First-principles data

crystal, symmetry, method, average volume per atom [Å3/atom]
Mo3 O4, P6_3/m, r²SCAN, 12
Mn3Sb, Cmcm, r²SCAN, 18
Sm3O4F, R-3m, r²SCAN, 14
B1 C1 Ga1 Mg1 O6, R3, r2SCAN+rVV10, 9